Compound & Space group & System & Method & Remark & Result \\
\hline
ZnInGaO4 & R3m & B on Ga's site & r²SCAN with HSE06 band edges + a polaron self-interaction correction & - & zero-phonon line for electron capture in charge state +1 1.79 eV; structural relaxation energy after a defect of charge +1 captures an electron 0.89 eV; mean phonon energy E$_{ph}$ for capture of an electron by the +1 charge state 45 meV; lower bound on the Huang–Rhys factor S for electron capture in charge state +1 19.8; classical barrier for electron capture by multiphonon emission at a center of charge +1 0.23 eV; emission FWHM at 300 K for electron capture in charge state +1 0.56 eV \\
the aqueous cleavage of the Si-N bond of Si(OH)3-N(SiH3)2 (a cluster model of silicon nitride) by HF with H3PO4 & - & 3 further explicit waters, etchant at 1 mol/L, its parts already together, associative path & ωB97M-V/SMD//B3LYP-D4 & this method missed its lab check & E$_{el}$(INT3, adduct) − E$_{el}$(separated reactants) -46.9 kJ/mol; TS4 electronic energy for the H-transfer step referenced to the reactants at infinite separation -38.1 kJ/mol; IM4 adduct electronic energy relative to the sum of the isolated reactant energies -75.1 kJ/mol; electronic energy of the fifth transition state (Si–N bond breaking) relative to the isolated reactants -69.5 kJ/mol; ΔE$_{elec}$ of the product complex vs. separated reactants -95.9 kJ/mol \\
gas-phase ligand exchange Rh(C2H4)2(acac) + AlH3 → RhH(C2H4)2 + AlH2(acac) & - & acac: acetylacetonate & transition-state theory with Eckart tunneling on ωB97M-V//ωB97X-D3(BJ) & not checked against measurements; in ωB97M-V at 300 °C it's limited by collisions, so only an upper bound; overstated, as the saddle lies below the reactants & log10 k at 100 °C (high-pressure limit, k in cm³ molecule⁻¹ s⁻¹) -9.4; log10 k at 200 °C (high-pressure limit, k in cm³ molecule⁻¹ s⁻¹) -9.3; log10 k at 300 °C (high-pressure limit, k in cm³ molecule⁻¹ s⁻¹) -9.3; log10 k at 400 °C (high-pressure limit, k in cm³ molecule⁻¹ s⁻¹) -9.2 \\
gaseous W(CO)2 & - & name: dicarbonyltungsten & r²SCAN-D4//ωB97X-D3(BJ) & not checked against measurements & vertical ionization potential 7.68 eV; electron affinity (vertical) 1.58 eV; adiabatic EA 1.65 eV; anion vertical electron detachment energy (VEDE) 1.66 eV \\
decomposition Al(C$_{2}$H$_{5}$)$_{3}$I* → Al(C$_{2}$H$_{5}$)$_{3}$* + I* over Al-terminated γ-TiAl(110) & - & - & r²SCAN+rVV10//rev-vdW-DF2 & the same calculation in rev-vdW-DF2 missed its lab check; only an estimate, as no saddle converged; the slab's lower magnetic state isn't used; further bonds break past the saddle & barrier height from the adsorbed reactant to the transition state 0.41 eV \\
a single Pd adatom on Mo(110) & - & unreacted with the surface & RPBE & the same calculation in r2SCAN+rVV10 missed its lab check & energy required to remove the adatom from the surface to vacuum as a free atom 3.76 eV \\
tetragonal NbAl$_{3}$ & I4/mmm & F at a vacancy trap on the Al sublattice, the lowest of the inequivalent Al sites, F next to 1 Al and 2 Nb, including the vacancy's formation, F taken from F2 gas, removed Al referred to the pure element & PBEsol on rescaled r²SCAN geometries & not checked against measurements & solution energy without ZPE correction 0.26 eV; energy of dissolution (r2SCAN ZPVE included) 0.28 eV \\
gaseous Sr(OH)2 & - & name: dihydroxostrontium & binary-encounter-Bethe (BEB) theory on Hartree-Fock orbitals with an ωB97M-V threshold & not checked against measurements & peak value of the total electron ionisation cross-section Q$_{ion}$ 7.81 Å²; electron energy E$_{max}$ at peak ionization cross section 75 eV \\
NH$_{2}$NH* → NHNH* + H* on the N-terminated ε-TaN(10$\bar{1}$1) surface & - & - & rev-vdW-DF2 & not checked against measurements & energy of reaction with all species adsorbed separately -1.62 eV \\
amorphous SiO$_{2}$ with 4.1 OH/nm² & - & band of the Hf-Cl stretch of Cl bonded to Hf (mixed with the torsion of OH bonded to Si; one mode per cell) at the reacting site after the step O-H* + HfCl4 → O-HfCl3* + HCl, 1.5 nm² cell & rev-vdW-DF2 & such values missed their lab check in r2SCAN+rVV10; one small patch, and a learned potential made the glass; the product may have lower forms & harmonic wavenumber 383 1/cm \\
cubic diamond (C) & - & $\mathrm{I_{C}}$, charge +1, no free-carrier scattering, 1e20 defects/cm³ & HSE06 (partly with r²SCAN force constants) + T-matrix and Boltzmann transport & the same calculation in r2SCAN missed its lab check on dopants that give free carriers; from a small supercell, whose images affect the defect strongly; the force constants are rough & lattice thermal conductivity at 300 K with defect scattering from the mass difference only 558 W/(m·K); LTC at 300 K with the defect modelled solely by changes in interatomic force constants 529 W/(m·K) \\
amorphous Al$_{2}$O$_{3}$ with 7.2 OH/nm² & - & reaction O-H* + WF6 → O-WF5* + HF at a full inhibitor layer of acetic acid (bound by AcOH + OH* → C2H3O2* + H2O; 5.4 per nm²), less one molecule per cell,, 1.11 nm² cell, gas at 10 Pa & transition-state theory on rev-vdW-DF2//r²SCAN+rVV10 & not checked against measurements; one patch of a glass that a learned potential made; the reference layer relaxed to a lower form; the slab has a lower form; with estimated vibrations & base-10 logarithm of the per-site net rate in s⁻¹ at 250 °C, assuming no competing reactions -14.2; base-10 logarithm of the per-site net rate in s⁻¹ at 400 °C, assuming no competing reactions -11.2; base-10 logarithm of the per-site net rate in s⁻¹ at 550 °C, assuming no competing reactions -9.2 \\